{"formula": "Si¹⁺–Si¹⁺–O pathway for Si migration in model A of the Si(111)–SiO₂ interface (entry 16, r(Si–Si) = 2.30 Å, θ(Si–O–Si) = 135°)", "xc": "PET-MAD (a learned potential)", "E_final − E_initial for the jump [eV]": -1.95, "diffusion barrier [eV]": 0.165}